First-principles data

* Ni adatom on free-standing 1H-MoSe2 monolayer with a Mo monovacancy: rev-vdW-DF2 on r2SCAN+rVV10 geometries (remark: the same calculation in r2SCAN+rVV10 missed its lab check) binding energy (at its deepest site, against the free atom, positive if bound) 7.04 eV, energy relative to the free atom (at the transition state for passing through) -6.88 eV, energy relative to an adatom on the pristine sheet (at its deepest site) -4.03 eV, energy relative to an adatom on the pristine sheet (at the transition state for passing through) -3.87 eV
* Cu [Fm-3m], F-P pair (F on Cu's site and P on Cu's site), 108-site supercell, 3.05 Å apart, on lattice sites 2.53 Å apart, sharing no host neighbours: RPBE on rescaled r2SCAN geometries (remark: the same calculation in r2SCAN missed its lab check on indium's pairs in Cu and Ag) binding energy (positive if they attract) 0.248 eV
* one Hf atom on free-standing monolayer 1H-WS2 with one S vacancy in the upper face: rev-vdW-DF2 on r2SCAN+rVV10 geometries (remark: the same calculation in r2SCAN+rVV10 missed its lab check) binding energy (at its deepest site, against the free atom, positive if bound) 6.14 eV, energy relative to the free atom (at the transition state for passing through) 0.27 eV, energy relative to an adatom on the pristine sheet (at its deepest site) -4.12 eV, energy relative to an adatom on the pristine sheet (at the transition state for passing through) 2.29 eV
* one Mo atom on free-standing graphene with a single C vacancy under 2% biaxial tensile strain: RPBE on r2SCAN+rVV10 geometries (remark: the same calculation in r2SCAN+rVV10 missed its lab check) binding energy (at its deepest site, against the free atom, positive if bound) 7.18 eV, energy relative to the free atom (at the transition state for passing through) -3.30 eV, energy relative to an adatom on the pristine sheet (at its deepest site) -7.30 eV, energy relative to an adatom on the pristine sheet (at the transition state for passing through) -3.41 eV
* one Ru atom on a suspended 1H-MoS2 monolayer having a single upper-face S vacancy, with 6% biaxial tensile strain: r2SCAN+rVV10 (remark: this method missed its lab check) binding energy (at its deepest site, against the free atom, positive if bound) 5.28 eV, energy relative to the free atom (at the transition state for passing through) -4.20 eV, energy relative to bulk Ru (at its deepest site) 1.39 eV, energy relative to bulk Ru (at the transition state for passing through) 2.47 eV, energy relative to an adatom on the pristine sheet (at its deepest site) -2.03 eV, energy relative to an adatom on the pristine sheet (at the transition state for passing through) -0.94 eV
* single Fe atom on freestanding monolayer 1H-MoTe2 with an O_Te substitutional defect in the upper face: HSE06+rVV10 on r2SCAN+rVV10 geometries (remark: the same calculation in r2SCAN+rVV10 missed its lab check) binding energy (at its deepest site, against the free atom, positive if bound) 2.03 eV, energy relative to the free atom (at the transition state for passing through) -0.44 eV, energy relative to an adatom on the pristine sheet (at its deepest site) -0.90 eV, energy relative to an adatom on the pristine sheet (at the transition state for passing through) 0.69 eV
* Ni single atom on defective free-standing 1H-WSe2 monolayer with a seven-atom vacancy (1 W + its 6 Se neighbours): rev-vdW-DF2 on r2SCAN+rVV10 geometries (remark: the same calculation in r2SCAN+rVV10 missed its lab check; the empty opening is metastable) binding energy (at its deepest site, against the free atom, positive if bound) 5.04 eV, energy relative to an adatom on the pristine sheet (at its deepest site) -2.27 eV
* h-BN monolayer, free-standing, with a 21.8° tilt grain boundary of 5- and 7-membered rings with like-atom N-N bonds, and one Ag atom: r2SCAN+rVV10 (remark: this method missed its lab check) binding energy (at its deepest site, against the free atom, positive if bound) 0.32 eV, energy relative to the free atom (at the transition state for passing through) 4.48 eV, energy relative to bulk Ag (at its deepest site) 2.84 eV, energy relative to bulk Ag (at the transition state for passing through) 7.65 eV, energy relative to an adatom on the pristine sheet (at its deepest site) -0.03 eV, energy relative to an adatom on the pristine sheet (at the transition state for passing through) 4.78 eV
* one nitrogen atom on suspended defect-free monolayer 1H-WS2: r2SCAN+rVV10 (remark: barely checked against measurements; a lower state that displaces an atom of the sheet isn't counted) binding energy (at its deepest site, against the free atom, positive if bound) 0.96 eV, energy relative to ½ N2 (at its deepest site) 3.81 eV
* lone gold (Au) atom on free-standing pristine monolayer h-BN, lattice stretched 6% in both in-plane directions: rev-vdW-DF2 on r2SCAN+rVV10 geometries (remark: the same calculation in r2SCAN+rVV10 missed its lab check) binding energy (at its deepest site, against the free atom, positive if bound) 0.48 eV, energy relative to the free atom (at the transition state for passing through) 5.24 eV
* one Ru atom on free-standing monolayer 1H-NbS2 with one S vacancy in the upper face: rev-vdW-DF2 (remark: the same calculation in r2SCAN+rVV10 missed its lab check) binding energy (at its deepest site, against the free atom, positive if bound) 5.78 eV, energy relative to the free atom (at the transition state for passing through) -3.92 eV, energy relative to bulk Ru (at its deepest site) 1.38 eV, energy relative to bulk Ru (at the transition state for passing through) 3.24 eV, energy relative to an adatom on the pristine sheet (at its deepest site) -0.29 eV, energy relative to an adatom on the pristine sheet (at the transition state for passing through) 1.57 eV
* Ca adatom on a free-standing 1H-WS2 monolayer containing a single top-layer S vacancy: RPBE on r2SCAN+rVV10 geometries (remark: the same calculation in r2SCAN+rVV10 missed its lab check) binding energy (at its deepest site, against the free atom, positive if bound) 2.53 eV, energy relative to the free atom (at the transition state for passing through) 6.30 eV, energy relative to an adatom on the pristine sheet (at its deepest site) -2.28 eV, energy relative to an adatom on the pristine sheet (at the transition state for passing through) 6.55 eV
* Bi single atom on defective free-standing 1H-MoS2 monolayer with a seven-atom vacancy (1 Mo + its 6 S neighbours): RPBE on r2SCAN+rVV10 geometries (remark: the same calculation in r2SCAN+rVV10 missed its lab check; the empty opening is metastable) binding energy (at its deepest site, against the free atom, positive if bound) 5.61 eV, energy relative to an adatom on the pristine sheet (at its deepest site) -5.66 eV
* nickel monoaluminide [Pm-3m, cubic], pair of oxygen atoms substituting for nickel in off-center positions, CsCl-type, 108-site supercell, O–O distance 2.52 Å, lattice-site separation 4.05 Å, 2 common host neighbors, each O coordinated by 4 Al and 1 Ni: RPBE on rescaled r2SCAN geometries (remark: not checked against measurements; may include binding to the vacancy beside O; the interaction reaches far, so further shells and periodic images may matter) binding energy (positive if they attract) 0.440 eV
* one Pt atom on free-standing graphene with a Stone-Wales defect: r2SCAN+rVV10 (remark: this method missed its lab check) binding energy (at its deepest site, against the free atom, positive if bound) 2.45 eV, energy relative to the free atom (at the transition state for passing through) 1.63 eV, energy relative to bulk Pt (at its deepest site) 3.66 eV, energy relative to bulk Pt (at the transition state for passing through) 7.74 eV, energy relative to an adatom on the pristine sheet (at its deepest site) -0.71 eV, energy relative to an adatom on the pristine sheet (at the transition state for passing through) 3.38 eV
* one Zr adatom on freestanding monolayer h-BN with a ring vacancy of six atoms whose 6 edge atoms each bear one H: HSE06+rVV10 on r2SCAN+rVV10 geometries (remark: the same calculation in r2SCAN+rVV10 missed its lab check) binding energy (at its deepest site, against the free atom, positive if bound) 1.29 eV, energy relative to the free atom (at the transition state for passing through) -0.99 eV, energy relative to an adatom on the pristine sheet (at its deepest site) -0.18 eV, energy relative to an adatom on the pristine sheet (at the transition state for passing through) 0.12 eV
* one Pt atom on free-standing pristine monolayer 1T-SnS2: RPBE on r2SCAN+rVV10 geometries (remark: the same calculation in r2SCAN+rVV10 missed its lab check) binding energy (at its deepest site, against the free atom, positive if bound) 3.92 eV, energy relative to the free atom (at the transition state for passing through) -1.72 eV
* one Re atom on free-standing graphene with a divacancy whose 4 rim atoms each carry one H: r2SCAN+rVV10 (remark: this method missed its lab check; a second code binds it more weakly; a lower state that displaces an atom of the sheet isn't counted) binding energy (at its deepest site, against the free atom, positive if bound) 2.85 eV
* Y/1H-MoS2 free-standing monolayer with one S2 double vacancy, both S atoms of a column removed (one Y atom): HSE06+rVV10 on r2SCAN+rVV10 geometries (remark: the same calculation in r2SCAN+rVV10 missed its lab check) binding energy (at its deepest site, against the free atom, positive if bound) 5.81 eV, energy relative to the free atom (at the transition state for passing through) -1.37 eV, energy relative to an adatom on the pristine sheet (at its deepest site) -3.22 eV, energy relative to an adatom on the pristine sheet (at the transition state for passing through) 1.22 eV
* one Cu atom on free-standing monolayer 1H-MoS2 with O substituting both S atoms of one column: r2SCAN+rVV10 (remark: this method missed its lab check; a site away from the opening is lower) binding energy (at its deepest site, against the free atom, positive if bound) 1.65 eV, energy relative to bulk Cu (at its deepest site) 2.49 eV, energy relative to an adatom on the pristine sheet (at its deepest site) 0.13 eV
* iridium [Fm-3m, cubic], interstitial nitrogen paired with off-centre substitutional oxygen on the iridium site, 108-site supercell, N–O distance 3.11 Å, no shared host neighbors, N coordinated by 4 Ir and O by 3 Ir: DFT (r2SCAN) (remark: not checked against measurements; may include binding to the vacancy beside O; the interaction reaches far, so further shells and periodic images may matter) binding energy (positive if they attract) 0.368 eV
* Ga adatom on a free-standing 1H-MoSe2 monolayer containing a single top-layer Se vacancy: HSE06+rVV10 on r2SCAN+rVV10 geometries (remark: the same calculation in r2SCAN+rVV10 missed its lab check) binding energy (at its deepest site, against the free atom, positive if bound) 3.04 eV, energy relative to the free atom (at the transition state for passing through) 0.77 eV, energy relative to an adatom on the pristine sheet (at its deepest site) -1.69 eV, energy relative to an adatom on the pristine sheet (at the transition state for passing through) 2.12 eV
* single Sr adatom on a free-standing h-BN monolayer containing a divacancy: HSE06+rVV10 on r2SCAN+rVV10 geometries (remark: the same calculation in r2SCAN+rVV10 missed its lab check) binding energy (at its deepest site, against the free atom, positive if bound) 6.39 eV, energy relative to the free atom (at the transition state for passing through) -2.67 eV, energy relative to an adatom on the pristine sheet (at its deepest site) -6.16 eV, energy relative to an adatom on the pristine sheet (at the transition state for passing through) -2.43 eV
* free-standing monolayer 1H-MoS2 with a 21.8°, S-S-bonded 5-7 tilt boundary and one adsorbed K atom: r2SCAN+rVV10 (remark: this method missed its lab check) binding energy (at its deepest site, against the free atom, positive if bound) 3.13 eV, energy relative to the free atom (at the transition state for passing through) 3.73 eV, energy relative to bulk K (at its deepest site) -2.21 eV, energy relative to bulk K (at the transition state for passing through) 4.65 eV, energy relative to an adatom on the pristine sheet (at its deepest site) -1.19 eV, energy relative to an adatom on the pristine sheet (at the transition state for passing through) 5.67 eV
* Cr adatom on a free-standing 1H-MoS2 monolayer with a nearest-neighbour S divacancy in the top layer: r2SCAN+rVV10 (remark: this method missed its lab check) binding energy (at its deepest site, against the free atom, positive if bound) 2.94 eV, energy relative to the free atom (at the transition state for passing through) 0.18 eV, energy relative to bulk Cr (at its deepest site) 0.80 eV, energy relative to bulk Cr (at the transition state for passing through) 3.93 eV, energy relative to an adatom on the pristine sheet (at its deepest site) -1.57 eV, energy relative to an adatom on the pristine sheet (at the transition state for passing through) 1.55 eV
* one Zr atom on free-standing pristine monolayer 1T-PtSe2: RPBE on r2SCAN+rVV10 geometries (remark: the same calculation in r2SCAN+rVV10 missed its lab check) binding energy (at its deepest site, against the free atom, positive if bound) 6.74 eV, energy relative to the free atom (at the transition state for passing through) -3.30 eV
* Hf single atom on pristine 1T-phase ZrS2 monolayer, free-standing: rev-vdW-DF2 on r2SCAN+rVV10 geometries (remark: the same calculation in r2SCAN+rVV10 missed its lab check; may not be converged) binding energy (at its deepest site, against the free atom, positive if bound) 5.61 eV, energy relative to the free atom (at the transition state for passing through) -3.60 eV
* individual Cu atom on substrate-free graphene with an isolated C monovacancy: r2SCAN+rVV10 (remark: this method missed its lab check) binding energy (at its deepest site, against the free atom, positive if bound) 4.06 eV, energy relative to the free atom (at the transition state for passing through) -3.04 eV, energy relative to bulk Cu (at its deepest site) 0.08 eV, energy relative to bulk Cu (at the transition state for passing through) 1.10 eV, energy relative to an adatom on the pristine sheet (at its deepest site) -3.43 eV, energy relative to an adatom on the pristine sheet (at the transition state for passing through) -2.41 eV
* single Ir atom on free-standing graphene with a one-ring six-atom hole: RPBE on r2SCAN+rVV10 geometries (remark: the same calculation in r2SCAN+rVV10 missed its lab check) binding energy (at its deepest site, against the free atom, positive if bound) 8.19 eV, energy relative to an adatom on the pristine sheet (at its deepest site) -7.54 eV
* one Ru atom on free-standing graphene with a divacancy rebuilt as three pentagons and three heptagons: r2SCAN+rVV10 (remark: this method missed its lab check) binding energy (at its deepest site, against the free atom, positive if bound) 2.93 eV, energy relative to the free atom (at the transition state for passing through) 0.11 eV, energy relative to bulk Ru (at its deepest site) 3.74 eV, energy relative to bulk Ru (at the transition state for passing through) 6.79 eV, energy relative to an adatom on the pristine sheet (at its deepest site) -1.49 eV, energy relative to an adatom on the pristine sheet (at the transition state for passing through) 1.55 eV
* lone O atom on a substrate-free monolayer of hexagonal BN with one vacant B site: r2SCAN+rVV10 (remark: barely checked against measurements) binding energy (at its deepest site, against the free atom, positive if bound) 5.09 eV, energy relative to ½ O2 (at its deepest site) -2.28 eV, energy relative to an adatom on the pristine sheet (at its deepest site) -3.54 eV
* single Ru atom on freestanding monolayer 1H-WSe2 with an O_Se substitutional defect in the upper face: rev-vdW-DF2 on r2SCAN+rVV10 geometries (remark: the same calculation in r2SCAN+rVV10 missed its lab check; a lower state that displaces an atom of the sheet isn't counted) binding energy (at its deepest site, against the free atom, positive if bound) 3.10 eV, energy relative to an adatom on the pristine sheet (at its deepest site) -0.60 eV